{"formula": "ZrTi4Ni", "sg": "P4/mmm", "xc": "r2SCAN", "states at the Fermi level per eV per atom of its element (Zr 4d)": 1.19, "states at the Fermi level per eV per atom of its element (Ti 3d)": 0.82, "states at the Fermi level per eV per atom of its element (Ni 3d)": 0.47}
{"formula": "Ca2Au7Zn", "sg": "P-4m2", "xc": "r2SCAN", "states at the Fermi level per eV per atom of its element (Ca 3d)": 0.36, "states at the Fermi level per eV per atom of its element (Au 5d)": 0.081, "states at the Fermi level per eV per atom of its element (Zn 3d)": 0.008}
{"formula": "InIr2Te3", "sg": "P-3m1", "xc": "r²SCAN+rVV10", "states at the Fermi level per eV per atom of its element (In 5s)": 0.13, "states at the Fermi level per eV per atom of its element (In 5p)": 0.22, "states at the Fermi level per eV per atom of its element (Ir 5d)": 0.64, "states at the Fermi level per eV per atom of its element (Te 5s)": 0.015, "states at the Fermi level per eV per atom of its element (Te 5p)": 0.55}
{"formula": "Sr2RhCu3Ge4", "sg": "P-4m2", "xc": "r2SCAN", "states at the Fermi level per eV per atom of its element (Sr 4d)": 0.41, "states at the Fermi level per eV per atom of its element (Rh 4d)": 0.94, "states at the Fermi level per eV per atom of its element (Cu 3d)": 0.14, "states at the Fermi level per eV per atom of its element (Ge 4s)": 0.056, "states at the Fermi level per eV per atom of its element (Ge 4p)": 0.48}
{"formula": "Y2MgIn2", "sg": "P4/mbm", "xc": "r2SCAN", "states at the Fermi level per eV per atom of its element (Y 4d)": 0.90, "states at the Fermi level per eV per atom of its element (In 5s)": 0.027, "states at the Fermi level per eV per atom of its element (In 5p)": 0.51}
{"formula": "Sc2RuZn4", "sg": "P4/nmm", "xc": "r2SCAN", "states at the Fermi level per eV per atom of its element (Sc 3d)": 0.12, "states at the Fermi level per eV per atom of its element (Ru 4d)": 0.25, "states at the Fermi level per eV per atom of its element (Zn 3d)": 0.004}
{"formula": "CaLaPtAu", "sg": "Amm2", "xc": "r2SCAN", "states at the Fermi level per eV per atom of its element (Ca 3d)": 0.41, "states at the Fermi level per eV per atom of its element (La 5d)": 1.04, "states at the Fermi level per eV per atom of its element (La 4f)": 0.10, "states at the Fermi level per eV per atom of its element (Pt 5d)": 0.11, "states at the Fermi level per eV per atom of its element (Au 5d)": 0.046}
{"formula": "LaInAl", "sg": "Immm", "xc": "r2SCAN", "states at the Fermi level per eV per atom of its element (La 5d)": 0.91, "states at the Fermi level per eV per atom of its element (La 4f)": 0.057, "states at the Fermi level per eV per atom of its element (In 5s)": 0.014, "states at the Fermi level per eV per atom of its element (In 5p)": 0.21, "states at the Fermi level per eV per atom of its element (Al 3p)": 0.24}
{"formula": "Nb12PdGa3", "sg": "Pmmm", "xc": "r2SCAN", "states at the Fermi level per eV per atom of its element (Nb 4d)": 1.44, "states at the Fermi level per eV per atom of its element (Pd 4d)": 0.55, "states at the Fermi level per eV per atom of its element (Ga 4s)": 0.042, "states at the Fermi level per eV per atom of its element (Ga 4p)": 0.35}
{"formula": "CaLa2Co9", "sg": "R-3m", "xc": "r2SCAN", "states at the Fermi level per eV per atom of its element (Ca 3d)": 0.22, "states at the Fermi level per eV per atom of its element (La 5d)": 0.41, "states at the Fermi level per eV per atom of its element (La 4f)": 0.070, "states at the Fermi level per eV per atom of its element (Co 3d)": 0.67}
{"formula": "TiNi3Al2", "sg": "P-3m1", "xc": "r2SCAN", "states at the Fermi level per eV per atom of its element (Ti 3d)": 0.94, "states at the Fermi level per eV per atom of its element (Ni 3d)": 0.52, "states at the Fermi level per eV per atom of its element (Al 3p)": 0.25}
{"formula": "LaRhSe", "sg": "P3m1", "xc": "r2SCAN", "states at the Fermi level per eV per atom of its element (La 5d)": 0.11, "states at the Fermi level per eV per atom of its element (La 4f)": 0.031, "states at the Fermi level per eV per atom of its element (Rh 4d)": 0.065, "states at the Fermi level per eV per atom of its element (Se 4p)": 0.053}